{"compound": "D022 NbNi3", "system": "+0.5% uniaxial strain parallel to [110]", "method": "r2SCAN meta-GGA", "remark": "without LO-TO splitting", "highest Γ-point phonon frequency [1/cm]": 245}
{"compound": "Al3NiW2", "space_group": "R-3m", "method": "DFT-LDA", "DOS within ~0.2 eV of EF [states/eV per atom]": 0.408}
{"compound": "Al3As3BSb", "space_group": "P3m1", "method": "r2SCAN+SOC", "ΔHf [eV/atom]": -0.2}
{"compound": "tin sesquioxide", "space_group": "P2_1/c", "system": "ε_biax = -2.25% in the (001) plane", "method": "GGA-PBEsol", "average volume per atom [Å^3/atom]": 14}
{"compound": "InMgRh2", "space_group": "Fm-3m", "method": "r2SCAN+rVV10", "average volume per atom [Å^3/atom]": 15}
{"compound": "LiPS", "space_group": "P2_1/m", "method": "optB88-vdW", "lowest ω_opt(Γ) (< 0 if imaginary) [1/cm]": 76.81}
{"compound": "K2Li4PSb", "space_group": "Pmm2", "method": "PBEsol+D3(BJ)", "hole effective mass (harmonic mean over directions) [m0]": 0.380}
{"compound": "AgPt2Zn", "space_group": "P4/mmm", "system": "at a pressure of 6 GPa", "method": "HISS", "remark": "without LO-TO splitting", "highest Γ-point phonon frequency [1/cm]": 233}